DFT results

When the reaction N-H* + SiH3Cl → N-SiH3* + HCl (first ligand exchange) on β-Si₃N₄(0001) surface with 6.0 NH₂/nm² and 6.0 NH/nm² (simulation box cross-sectional area: 1.50 nm2) is calculated with transition-state theory on r2SCAN+rVV10 (remark: this method missed its lab check on barriers; the products lie above the transition state), the log10(k/s⁻¹) for barrier crossing from an intermediate at 300 °C is 8.6 and the log10(k/s⁻¹) for barrier crossing from an intermediate at 400 °C is 9.2.
We ran PBEsol ΔSCF on r2SCAN+rVV10 geometries on a C atom (bonded to 3 H and N; one of 2 alike) of intact adsorbed SiMe3(NMe2) on OH-terminated amorphous Ta₂O₅ (4.7 OH nm⁻²) (coverage 0.79 × 10¹⁴ cm⁻²) (remark: not checked against measurements; one small patch, and a learned potential made the glass; the surface is metastable, as it has a lower form; at best metastable, as a reacted form is lower) and found that its XPS chemical shift of C 1s with respect to C bonded to 3 H and one N in gaseous (dimethylamino)trimethylsilane is -1.43 eV.
When the aqueous cleavage of the Si-O bond of Si(CH3)(OH)2-OSiH3 (a cluster model of a low-k organosilicate) by F⁻ (6 further explicit waters, etchant at 1 mol/L, associative path) is calculated with ωB97M-V/C-PCM//B3LYP-D4 (remark: this method missed its lab check), the ΔG‡ at 25 °C (maximum rise in G from the reactants or any prior minimum) is 54.7 kJ/mol and the log10 of the Eyring rate constant per bond (s⁻¹) at 25 °C and 1 M etchant is 3.2.
When a single N₂ molecule in an interstitial position in amorphous 1:2 In-Zn oxide (averaged over sites bordering voids) is calculated with r2SCAN (remark: a learned potential made the glass; not checked against measurements; a lower hop is often missed; one hop doesn't show how mobile it is), the lowest barrier for an elementary N₂ migration step at charge 0 is 1.66 eV.
When an Ir interstitial defect (Irᵢ) in alpha-quartz SiO₂ (charge 0, spin 1/2, about C1 symmetry, nucleus: Si with 4 O at 1.61 to 1.63 Å, 2.67 Å from the atom with the most spin) is calculated with r2SCAN on HSE06 geometries (remark: the isotropic part lacks core polarization), the ²⁹Si a_iso is -3.82 MHz and the axial spin-dipolar term b of the ²⁹Si A-tensor (A∥ = a_iso + 2b) is -0.62 MHz.
When one impact of a neutral 15 eV Ar atom on dimerized Si(100) (2×1) with a single H chemisorbed on every dimer atom (along the normal, straight-in line passing 1.92 Å from Si (z = −1.2 Å) and 0.14 Å from Si (z = −2.5 Å), z from the top, slab at 0 K, depth convention positive below the host's highest atom) is calculated with r2SCAN molecular dynamics (remark: one trajectory, not a mean), the change in potential energy ΔU at t = 48.3 fs is 9.20 eV, the change in potential energy ΔU at t = 63.7 fs is 9.17 eV, the change in potential energy ΔU at t = 147.3 fs is 12.24 eV, the change in potential energy ΔU at t = 272.7 fs is 10.60 eV, the change in potential energy ΔU at t = 389.3 fs is 8.53 eV and the change in potential energy ΔU at t = 457.5 fs is 6.02 eV.
When an O atom (bonded to 1 In and 3 Zn; 2.93 Å from the defect) at an O vacancy (charge +2; the missing O was bonded to 4 Zn; nearest metals Zn at 1.9 Å, Zn at 2.2 Å, Zn at 2.4 Å, Zn at 2.7 Å and Zn at 2.9 Å) in amorphous In-Ga-Zn oxide (In:Ga:Zn = 1:1:2) is calculated with LAK on r2SCAN geometries (remark: such values missed their lab check; a learned potential made the glass), the nuclear quadrupole coupling constant C_Q of ¹⁷O is 1.86 MHz.
We ran HSE06 on r2SCAN+rVV10 geometries on lithium- and gallium-codoped wurtzite ZnO, with 16.7% and 16.7% of cation sites occupied, respectively (fully relaxed, one Zn₃₂Li₈Ga₈O₄₈ SQS, uniform switching through the layered hexagonal (P6_3/mmc) structure) (remark: not checked against measurements) and found that its ΔEsw (switching barrier) is 92.2 meV per formula unit.